[r2SCAN] amorphous InGaZnO₄ generated with a cooling rate of 270 K/ps, O atom (neighbours Zn at 1.93 Å (which has 4 O), Zn at 2.02 Å (4 O), Zn at 2.02 Å (4 O), Zn at 2.18 Å (5 O); 2.42 Å from the defect) with the most spin in its sphere at interstitial H (charge 0; as H on metal; nearest metals Zn at 1.7 Å, Zn at 1.7 Å, Zn at 2.6 Å, Zn at 2.7 Å and Zn at 3.0 Å) (remark: a learned potential made the glass; this form is never the stable one in HSE06): A_iso(¹⁷O) = -62.0 MHz, ¹⁷O hyperfine coupling Axx (smallest-magnitude principal value) = -23.0 MHz, principal ¹⁷O hyperfine coupling constant of intermediate magnitude = -23.0 MHz, principal ¹⁷O hyperfine coupling constant of largest magnitude = -141 MHz
[PBEsol ΔSCF on r2SCAN geometries] m-hafnia, bismuth substituting for hafnium, charge -1, atom: Hf with 7 O at 1.99 to 2.25 Å, 3.9 Å from the defect (remark: such values missed their lab check, which had only other elements; the frozen core may make Hf's shifts 10 to 20% too large): Hf 4f BE shift vs. pristine crystal = -0.30 eV
[optB88-vdW//rev-vdW-DF2] CH₃CHO(ads) on Mo(110) (remark: the same calculation in rev-vdW-DF2 missed its lab check on binding energies): Gibbs adsorption energy within the harmonic approximation at 200 °C and 10 Pa = -0.77 eV, Gibbs adsorption energy within the harmonic approximation at 300 °C and 10 Pa = -0.50 eV, Gibbs adsorption energy within the harmonic approximation at 400 °C and 10 Pa = -0.23 eV
[ωB97M-V//r2SCAN+rVV10] OH- and NH-terminated β-Si₃N₄(0001) (6.0 OH/nm², 6.0 NH/nm²), reaction O-H* + HfCp(NMe2)3 → O-Hf(NMe2)3* + CpH (HfCp(NMe2)3 = (cyclopentadienyl)tris(dimethylamido)hafnium), A = 1.50 nm² per cell (remark: r2SCAN+rVV10 missed its lab check on barriers; an approximate top, which may be no true saddle; the slab has a lower form): energy barrier with respect to the adsorbed state = 1.31 eV, transition-state energy referenced to the reactants at infinite separation = 0.46 eV
[r2SCAN ΔSCF on r2SCAN+rVV10 geometries] a-SiO₂ (4.1 Si-CH₃/nm²), C atom (in a molecule with no bond to the surface; bonded to H and 2 C; one of 5 alike) of intact adsorbed PhSH, surface concentration Γ = 0.69 nm⁻² (remark: not checked against measurements; one small patch, and a learned potential made the glass): core-level C 1s binding-energy shift (relative to C bonded to H and 2 C in gaseous PhSH, 1.39 and 1.40 Å from its heavy neighbours) = -1.13 eV, initial-state part of the C 1s shift (relative to C bonded to H and 2 C in gaseous PhSH, 1.39 and 1.40 Å from its heavy neighbours) = -0.30 eV, final-state (screening) part of the C 1s shift (relative to C bonded to H and 2 C in gaseous PhSH, 1.39 and 1.40 Å from its heavy neighbours) = -0.83 eV
[a mean-field microkinetic model on rev-vdW-DF2 (worse than guessing on published processes)] thermal ALD of Ru on Ru(0001) from Ru(EtCp)(dmpd), then NH3, then H2, doses: 10 Pa for 2 s then 100 Pa for 10 s then 100 Pa for 10 s, with 5 s purges, dmpd: 2,4-dimethylpentadienyl (remark: this model missed its lab check; the model has no sink for the precursor's carbon, so any that stays limits growth; self-limited growth, with solid C favoured): net Ru gain per ALD cycle at a substrate temperature of 400 °C = 0.20 atoms/nm²
[r2SCAN on r2SCAN+rVV10 geometries] hydroxylated m-ZrO₂(-111) at a bridging OH coverage of 4.5 nm⁻², adsorbed product of the step O-HfCl3* + H2O → O-HfCl2(OH)* + HCl (earlier: HfCl4 binds at O-H and loses Cl as HCl), surface concentration Γ = 0.75 nm⁻² (remark: the product may have lower forms): adsorbate-induced VL shift vs. the surface before adsorption = 0.93 eV
[LAK] osmium in P6₃/mmc, hexagonal (remark: not checked against measurements): Fermi surface area (both spin channels included) = 53.0 Å⁻², ⟨vF⟩ = 8.52 ×10⁵ m/s, density of states at the Fermi level = 0.551 states/(eV atom)
[transition-state theory on CCSD(T)//PBE0-D3(BJ)] gas-phase reaction Sn(OMe)4 + H2O → Sn(OH)(OMe)3 + MeOH (remark: not checked against measurements; the saddle lies below the separated products; the reactants first form a complex; the barrier from the reactants' complex may be much higher): log10 of the pseudo-first-order rate constant in s⁻¹ at 100 Pa of co-reactant and 200 °C = 2.9, log10 of the pseudo-first-order rate constant in s⁻¹ at 100 Pa of co-reactant and 300 °C = 2.8, log10 of the pseudo-first-order rate constant in s⁻¹ at 100 Pa of co-reactant and 400 °C = 2.7
[r2SCAN molecular dynamics] Si(100)-(2×1) with H-saturated dimers (1 H on each dimer Si), one impact of a neutral 25 eV Ar atom, incident along the normal, on a line that passes 0.35 Å from H 1.4 Å above the top and 0.28 Å from Si at the top, slab at 0 K, depths below the host's highest atom, negative above it (remark: one trajectory, not a mean): depth z of the projectile 1.2 fs into the simulation = -4.32 Å, depth z of the projectile 7.1 fs into the simulation = -3.67 Å, depth z of the projectile 13.1 fs into the simulation = -3.02 Å, depth z of the projectile 19.6 fs into the simulation = -2.34 Å, depth z of the projectile 26 fs into the simulation = -1.74 Å, depth z of the projectile 33.2 fs into the simulation = -1.18 Å
[r2SCAN] ordered Hf₀.₅Zr₀.₅O₂ in Pc, monoclinic, magnesium substituting for hafnium, ferroelectric orthorhombic phase with alternating (001) planes of Hf and Zr, q = -2: average Bader charge of 3 O atoms 2.1 Å from the defect center = -1.35 e, average Bader charge of 2 O atoms 2.2 Å from the defect center = -1.35 e, net atomic charge from Bader analysis for one O atom 2.3 Å from the center of the defect = -1.37 e, net atomic charge from Bader analysis for one O atom 2.5 Å from the center of the defect = -1.32 e, net atomic charge from Bader analysis for one O atom 3.2 Å from the center of the defect = -1.32 e, net atomic charge from Bader analysis for one Zr atom 3.3 Å from the center of the defect = 2.66 e
[r2SCAN on HSE06 geometries] wurtzite gallium(III) nitride in P6₃mc, hexagonal, chromium substituting for gallium, net charge +1, S = 1 spin state, roughly trigonal (C_3v): N↑ − N↓ summed over all Cr atoms = 1.94 electrons, N↑ − N↓ summed over all Ga atoms = 0.10 electrons, N↑ − N↓ summed over all N atoms = -0.04 electrons
[LAK on r2SCAN geometries] amorphous In-Ga-Zn oxide (In:Ga:Zn = 1:3:2), In atom (neighbours O at 2.12, 2.13, 2.14 and 2.16 Å; nearest metal Zn at 2.77 Å; 2.59 Å from the defect) at an O vacancy holding one H (charge 0; as H on metal; the missing O was bonded to 1 In, 1 Ga and 2 Zn; nearest metals Ga at 1.6 Å, Zn at 1.9 Å, In at 2.6 Å, Zn at 2.6 Å and Zn at 3.6 Å) (remark: not checked against measurements; a learned potential made the glass; it may ionize in a larger cell; the isotropic part lacks core polarization; this form is never the stable one in HSE06): ¹¹⁵In isotropic hyperfine coupling constant = 1812 MHz, principal ¹¹⁵In hyperfine coupling constant of least magnitude = 1747 MHz, A_mid(¹¹⁵In) (hyperfine principal value of intermediate magnitude) = 1753 MHz, principal value of A(¹¹⁵In) with the largest magnitude = 1936 MHz
[ωB97M-V without VV10//ωB97X-D3(BJ)] gaseous ReI3, name: rhenium triiodide: dipole moment = 0.47 D